First-principles data

Formula  Space group  System  Theory  Remark  Result
HfZrO4  Pc  Mg on Hf's site next to a vacancy of O, on the O site with 2 Hf + 2 Zr neighbours at a mean 2.19 Å, net spin 1 μB at charge -1 and 0 μB at charge -2, in a metastable form at charge -1  HSE06  -  ΔQ (-1/-2) 2.42 amu^½ Å; maximum atomic displacement between charge states -1 and -2 0.11 Å
corundum (aluminum oxide)  -  Si on the Al site (SiAl), net spin 1 μB at charge 0 and 0 μB at charge -1, in a metastable form at charge -1  HISS  one charge is never the lowest (negative U)  ΔQ (0/-1) 1.80 amu^½ Å; maximum atomic displacement between charge states 0 and -1 0.18 Å
cubic Y2O3  Ia-3  vanadium (V, which isn't a vacancy) on Y's site, on the Y site with 6 O neighbours at a mean 2.28 Å, net spin 0 μB at charge +2 and 1 μB at charge +1  DD-r2SCAN  -  ΔQ (+2/+1) 3.27 amu^½ Å; maximum atomic displacement between charge states +2 and +1 0.23 Å
interstitial O near the interface of Al2O3 on GaN(0001)  -  3.8 Å into the amorphous Al2O3 from interface 1, the Ga face, (0001), of GaN against Al2O3, bonded to 2 Al + 1 O at charge 0, bonded to 3 Al at charge -2  HSE06  one site in one model; a metastable level; this method missed its lab check; includes rebonding  ΔQ (0/-1) 6.4 amu^½ Å